DFT results

amorphous SiO2 surface with an OH density of 4.1 nm⁻², reaction O-H* + Hf(NMe2)4 → O-Hf(NMe2)3* + HNMe2 (Hf(NMe2)4 = tetrakis(dimethylamido)hafnium) at a full inhibitor layer of 1,2,4-triazole (bound by triazole + OH* → C2H2N3* + H2O; 3.4 per nm²), 1.45 nm² surface unit cell, gas-phase pressure of 10 Pa / transition-state theory on optB88-vdW//r²SCAN+rVV10 (remark: not checked against measurements; a higher saddle may lie on the way; an unconfirmed saddle; one patch of a glass that a learned potential made; the slab has a lower form; with estimated vibrations) / log10 of the rate constant from the adsorbed state in s⁻¹ at 250 °C: 2.3
a-Si3N4 slab terminated by NH2 (4.3 nm⁻²) and NH (4.3 nm⁻²), reaction [C5H7O2]* + WF6 → F* + [C5H7O2]WF5 at a full inhibitor layer of acetylacetone (enol) (bound by Hacac + NH2* → C5H7O2* + NH3; 3.4 per nm²), 1.16 nm² surface unit cell, gas-phase pressure of 10 Pa / transition-state theory on optB88-vdW//r²SCAN+rVV10 (remark: not checked against measurements; a higher saddle may lie on the way; an unconfirmed saddle; its edge-sharing tetrahedra may be unusually reactive; one patch of a glass that a learned potential made; the slab has a lower form; with estimated vibrations) / log10 of the rate constant from the adsorbed state in s⁻¹ at 400 °C: -10.1